{"compound": "hydroxylated α-Al2O3(0001), with 15.3 bridging OH per nm²", "system": "reaction O-H* + Zr(MeCp)2Me(OMe) → O-Zr(MeCp)2(OMe)* + CH4 (first ligand exchange), 1.37 nm² cell", "method": "RPBE//r2SCAN+rVV10", "remark": "r2SCAN+rVV10 missed its lab check on barriers; a higher saddle may lie on the way; a lower path may exist; crowded by its periodic images", "activation barrier (from the adsorbed state) [eV]": 2.73, "transition-state energy (relative to the separated reactants) [eV]": 3.21, "reverse barrier (from the adsorbed products) [eV]": 2.85, "overall barrier (largest rise from any state to a later one, desorption included) [eV]": 3.21}
{"compound": "Si", "system": "Ca_{Si} defect", "method": "hybrid DFT (HSE06)", "remark": "a charge may not be stable; not converged with the cell's size; unreliable, as a larger cell changes the relaxation energy greatly", "relaxation energy (hole capture at charge -1) [eV]": 0.22, "mean phonon energy (hole capture at charge -1) [meV]": 28}
{"compound": "AlN(0001) with 0.75 ML F (relative to top-layer Al)", "system": "reaction Al(OCH3)* + F* + Si(CH3)3(OCH3)(g) → Al(OCH3)2* + SiF(CH3)3(g) at a top Al atom (originally bonded to 3 N and 3 F), 1.33 nm² surface cell", "method": "r2SCAN+rVV10", "remark": "not checked against measurements; a state may be metastable; the polar slab has an unscreened field", "reaction energy of the ligand's uptake [eV]": -0.58}
{"compound": "ferroelectric LiO3Ta", "space_group": "R3c, No. 161", "system": "vanadium-on-lithium substitution", "method": "DD-RSH-CAM", "remark": "this method missed its lab check on levels", "zero phonon line (electron capture at charge +3) [eV]": 3.78, "relaxation energy (electron capture at charge +3) [eV]": 1.33, "mean phonon energy (electron capture at charge +3) [meV]": 81, "lower bound on the Huang Rhys factor (electron capture at charge +3)": 16.5, "classical barrier to nonradiative capture (electron capture at charge +3) [eV]": 1.12, "emission peak if radiative (electron capture at charge +3) [eV]": 2.45}